Calculated properties

Task: estimate the r2SCAN result for V(In)⁰ in InAlSe3 (R3c, No. 161) (30-atom simulation cell, with respect to the elemental phases) (remark: doubtful: it includes the strain energy of another functional's geometry).
Answer: formation energy 4.58 eV

Q: What does PBE+D3(BJ) give for a freestanding sheet of FeVS2Te2 (Cm, No. 8) (2 monolayers)?
A: The theoretical band gap is 0.00 eV.

Task: estimate the rev-vdW-DF2 result for the (100) surface plane of matlockite-type PbFBr (film thickness 4.1 Å).
Answer: CBM depth below vacuum 3.59 eV

Q: What does r2SCAN+rVV10 give for a neutral H interstitial in In3AsSb2 (P-3m1) (24-atom cell, from the pure elements) (remark: doubtful: it includes the strain energy of another functional's geometry)?
A: The formation energy is 0.74 eV.

Q: What does PET-OMat-S (machine-learned potential) give for a neutral As vacancy in SrAgNiAs2 (I-4m2) (under +2% of biaxial strain in the (001) plane, 25-atom cell, from the pure elements)?
A: The formation energy is 0.31 eV.

Q: What does PBEsol give for Mg(Na) in NaLiTa2O6 (R3, No. 146) (1 out of 4) (remark: doubtful)?
A: The M_tot per cell is 0.172 Bohr magnetons and the largest on-site spin moment is 0.056 Bohr magnetons.

Task: estimate the PBE result for the (001) surface of rock-salt AlAs (Fm-3m) (10.6 Å film).
Answer: surface energy 0.32 J m-2

Q: What does PBE give for the (001) surface plane of cubic dititanium carbide (film thickness 4.3 Å)?
A: The density of electronic states g(E) within roughly 0.2 eV on either side of the Fermi level is 0.623 states/eV per atom.

Task: estimate the LDA result for Sb(In)⁰ in In3Sb (Pm-3m, No. 221) (32-site supercell).
Answer: density of electronic states g(E) within roughly 0.4 eV on either side of the Fermi level 0.477 states/eV per atom

Task: estimate the PBEsol result for As(Si) (site 4 of 5) in ordered Sn0.375Si0.625 (P1, No. 1) (1 out of 20).
Answer: energy of substitution 0.27 eV

Task: estimate the LDA result for As2SSeCl2 (P21/m) (remark: doubtful: it includes the strain energy of another functional's geometry).
Answer: formation energy from the elements -0.51 eV per atom

Task: estimate the r2SCAN result for P(O) (next to 1 Al and 2 Ga) in GaAlO3 (Cc, No. 9) (1 out of 24).
Answer: M_tot per cell 1 Bohr magnetons and largest on-site spin moment 0.363 Bohr magnetons